Simulation summary

ordered Ga0.6Al0.4As0.6P0.4 [Cm, no. 8] (+2.25% shear, axes [001] and [010]) was studied in GW (G0W0@PBEsol), where its calculated E_gap equals 1.79 eV.
PdNiSn4 [R-3m] was studied in PET-OMat-S (machine-learned potential), where its mean atomic volume equals 22.2 Å³/atom.
Within DFT-PBEsol, FeRh3AlGa [I4/mmm] is found to have a density of states N(E) averaged over approximately EF ± 0.4 eV of 0.548 states/eV per atom, a near-EF spin polarization of -52.26 %, a GH of 90.45 GPa, an aggregate Young's modulus Y (VRH) of 238.3 GPa, a max. Γ phonon freq. (computed cell) of 335.3 cm^-1 and a max. atomic spin moment ms of 3.192 μ_B.
HgCd2S2Se [P1, no. 1] was studied in DFT (LDA), where its hole effective mass (harmonic mean over directions) equals 0.559 m_e.